Calculations on an O vacancy with Mg in place of Hf beside it near the interface of monoclinic HfO2(001) on amorphous SiO2 (0.7 Å from interface 1, on the monoclinic HfO2 side) with DFT-HSE06 (remark: one site in one model; one charge is only metastable; this method missed its lab check) yield a thermodynamic transition level ε(-1/-2) referenced to the valence band maximum of monoclinic HfO2 of 5.99 eV.